When W_Mo–V_S complex in free-standing monolayer 2H-MoS2 is calculated with r2SCAN+rVV10 (remark: not checked against measurements), the binding energy Eb (positive means attraction) for neutral defects is -0.02 eV.
We ran r2SCAN+rVV10 on Mn_Mo–V_Se complex in free-standing monolayer 2H-MoSe2 (remark: not checked against measurements) and found that its binding energy Eb (positive means attraction) for neutral defects is 0.98 eV.
When vanadium on W's site beside a vacancy of Se in free-standing monolayer 2H-WSe2 is calculated with rev-vdW-DF2 (remark: a carrier spreads over the cell; not checked against measurements), the binding energy Eb (positive means attraction) for neutral defects is -0.02 eV.
We ran rev-vdW-DF2 on C on B's site beside C on N's site in free-standing monolayer h-BN (remark: not checked against measurements) and found that its binding energy Eb (positive means attraction) for neutral defects is 4.00 eV.
We ran r2SCAN on Si–vacancy pair on the Pt sublattice in diplatinum silicide in I4/mmm (remark: not checked against measurements) and found that its binding energy Eb (positive means attraction) for Pt vacancy and Si on Pt's site is 0.43 eV.
We ran r2SCAN+rVV10 on Co_W + H adatom pair in a suspended 2H-WS2 monolayer (remark: not checked against measurements) and found that its binding energy Eb (positive means attraction) for neutral defects is 2.20 eV.
When Ta_Mo–V_Te complex in free-standing monolayer 2H-MoTe2 is calculated with rev-vdW-DF2 (remark: not checked against measurements), the binding energy Eb (positive means attraction) for neutral defects is 0.14 eV.
When Au–vacancy pair on the Al sublattice in AuAl in P21/m (angle between the a and c axes of 92°) is calculated with PBEsol (remark: not checked against measurements), the binding energy Eb (positive means attraction) for Al vacancy and Au on Al's site is 0.08 eV.